First-principles data

Crystal  Case  Theory  Remark  Result
α-cristobalite SiO2(101) with 4.9 single silanols per nm²  etch step (*O)2SiF2 + HF(g) + H2O(g) → (*O)SiF3 + *OH + H2O(g) (HF breaking the Si-O back bond, with H2O as the proton's relay; once the site has reacted with 1 HF), 1.63 nm² cell  HSE06-D3(BJ)//r²SCAN+rVV10  r2SCAN+rVV10 missed its lab check on barriers; the saddle may be that of another motion  E(TS) − E(adsorbed state) 0.88 eV; apparent activation barrier relative to the separated reactants -0.35 eV; transition-state energy relative to the adsorbed products 0.54 eV; maximum energy climb along the path through desorption, from any state to a later one 0.96 eV
slab of Si(110) whose top-layer atoms are each capped with one H  etch step (*Si)(*SiH)SiCl2 + HCl(g) → (*Si)SiCl3 + *SiH2 (HCl breaking the Si-Si chain bond; once the site has reacted with 1 HCl), 1.25 nm² slab model  HSE06-D3(BJ)//r²SCAN+rVV10 with a CCSD(T) cluster correction  r2SCAN+rVV10 missed its lab check on barriers  E_act (adsorbed reactants → TS) 1.94 eV; transition state energy ETS referenced to the free reactants 1.77 eV; reverse barrier 1.26 eV